First-principles data

Sr2As2O2S3 (space group C2/m) | DFT-r2SCAN (remark: doubtful) | CBM effective mass 0.40 m₀
scandium lead tantalum oxide (ScPb2TaO6) (space group Amm2) | MS1 | atomic volume 14.1 Å³/atom
Hf3TiCN3 (space group Pm-3m) | DFT-PBEsol | ν (Hill average) 0.225 | polycrystalline longitudinal sound velocity 6.633 km s⁻¹ | aggregate shear-wave velocity VS 3.952 km s⁻¹ | ΘD (elastic) 582.3 K
cesium beryllium phosphide (CsBeP) (space group P6_3/mmc) | DFT-PBEsol (remark: doubtful: the gap is so narrow that the bands may be inverted) | CBM effective mass 0.28 m₀
HgTlGaSnBr4 (space group Cm) | DFT-r2SCAN | CBM effective mass 0.37 m₀
copper zinc antimonide (CuZnSb) (space group Cmcm), using the CuZnBi cell parameters | optB88-vdW | DOS within ~0.2 eV of EF 0.293 states/eV per atom
intermetallic Mg2RuGa (space group P6_3/mmc) | vdW-DF2 | DOS within ~0.2 eV of EF 0.519 states/eV per atom
MgZn2SeTeS (space group Cm) | DFT-PBEsol | ΘD (elastic) 252.4 K
intermetallic Nb2VIr (space group Ama2) | DFT-PBEsol | atomic volume 15.6 Å³/atom
hafnium nickel phosphide (HfNiP) (space group P-6m2), biaxial ε∥ = -1.2%, (0001) plane | PET-OMAD-S (machine-learned potential) | lowest q = 0 optical phonon frequency ν_opt (minus sign if imaginary) 118.9 cm-1
intermetallic Ta2W2Ru (space group C2/m) | DFT (LDA) | formation energy from the elements -0.06 eV per atom
gallium scandium indium nitride (GaScIn2N4) (space group Cmmm) | MACE-MPA-0 (machine-learned potential) (remark: without LO-TO splitting) | highest phonon wavenumber at q = 0 (without LO–TO splitting) 581 cm-1